Crystal, Symmetry, Case, Theory, Remark, E_surf [J m-2]
Zr5TiC6 (100), "C2/m, #12", 6.9 Å slab, r²SCAN+SOC, doubtful: it includes the strain energy of another functional's geometry, 1.64